r²SCAN+rVV10 gives LiZr3Co3SnBi2 (P3m1) a shear modulus G of 76 GPa and a modulus of elasticity of 191 GPa.
HSE gives LaZnSiH (P4/nmm) a magnetic moment of 0.0 μB per atom.
r²SCAN gives Pb8MnTi7O24 (P4mm) (remark: the magnetic order is undecided) a largest local moment of 2.31 μ_B, a spontaneous magnetization of 0.07 T and an energy of the lowest non-ferromagnetic order relative to the ferromagnetic state of 0.0 meV per magnetic atom.
r²SCAN gives CsCl-type PdIn a median-to-maximum ratio of the plasma frequencies along the three principal axes of 1, a solar absorptance αs (flat surface) of 30 %, a visible light transmission (VLT) at 10 nm film thickness of 45 %, a Q_LSP (−ε′/ε″) at 633 nm of 0.56, a reflectance R at λ = 633 nm of 48 % and a polarization contrast in reflectance at 633 nm of 0 points.
r²SCAN gives Rb2HfO3(1 0 -2) (P2_1) an E_surf of 0.6 J/m2.
r²SCAN predicts that YbGa2N2 (P63/mmc) has a shear modulus G of 94 GPa and a modulus of elasticity of 228 GPa.
r²SCAN predicts that Fe2TaGa (Fm-3m) has a mass per unit volume of 11.30 g/cm³, a cohesive energy per atom of 5.18 eV atom⁻¹ and a total density of states (TDOS) at EF of 0.399 per eV per atom.
r²SCAN+rVV10 predicts that Hg2Zn3Se5 (C2) has a K0 of 62 GPa.
r²SCAN+rVV10 gives AgCd2GaSe2S2(0 1 0) (Cm) an E_surf of 0.3 J/m2.
HSE predicts that Cs2Sn5Si3B16N16F24 (P1) has a computed band gap Eg of 4.8 eV.
r²SCAN+rVV10 predicts that AlS (R-3m) (temperature: 300) has a lattice thermal conductivity along [001] at room temperature obtained by solving the BTE with r2SCAN force constants of 2.73 W/mK.
r²SCAN gives Ca3Pb2Si3O11 (P3) a volume of 15 Å3/atom.